DFT results

- YCuMo2O8 [P-1, no. 2]: HSE06 calculated minimum direct band gap 2.299 eV, hole eff. mass (directional harmonic avg.) 2.617 m0, modulus of rigidity (Hill average) 45.50 GPa, Young's modulus (Voigt–Reuss–Hill average) 117.1 GPa, Poisson's ratio νH in the Hill approximation 0.287, polycrystalline longitudinal elastic wave velocity vl 5.470 km s⁻¹
- HfAg5 [P-62m]: PBEsol cell volume per atom 17.2 Å^3/atom
- infinite-layer SrCuO2 [P4/mmm]: r2SCAN electron-phonon resistivity at 300 K 10.8 μΩ-cm
- RuCuGaAl [F-43m, no. 216]: MACE-MPA-0 (machine-learned potential) modulus of rigidity (Hill average) 42.17 GPa, Young's modulus (Voigt–Reuss–Hill average) 117.0 GPa, elastic stiffness constant C11 194.8 GPa, elastic stiffness constant C12 162.9 GPa, elastic stiffness constant C44 78.95 GPa, Poisson's ratio νH in the Hill approximation 0.388